First-principles data

Within GGA-PBEsol, Si2GeO6 (space group C222) is found to have an a-axis length of 5.172 Å, a b-axis length of 9.083 Å, a unit cell dimension c of 5.695 Å, a D_calc of 2.790 g/cm³, a mean NN distance of 1.640 Å and a shortest O–neighbor distance in the first coordination shell of 1.623 Å. Within MACE-MPA-0 (machine-learned potential), Ba3Ru2O7 (space group I4/mmm, tetragonal) is found to have an atomic volume of 15 Å³/atom. Within GGA-PBEsol, Ga4Br7 (space group R-3m, rhombohedral) (+1.5% (0001) biaxial strain) is found to have a directionally averaged hole effective mass (harmonic mean) of 2.132 m₀, a strain energy E_s of 1.299 meV/atom and a mean in-plane normal stress in the tension-positive convention of 0.466 GPa. body-centered tetragonal zinc monoxide was studied in r²SCAN, where its directionally averaged hole effective mass (harmonic mean) equals 0.529 m₀ and its temperature of fusion (T_fus) equals 1946 K. When ZnO (phase not stated) is measured, the melting point is 1975 °C (ceramic, approximate, 1 wt% Gd additive). When ZnO (wurtzite, P63mc) is measured, the hole mass is 0.59 m_e.